First-principles data

crystal; space group; theory; r2SCAN VBM valley splitting [meV]
TlAsSe2; P2_1; r2SCAN with spin-orbit coupling; 0.000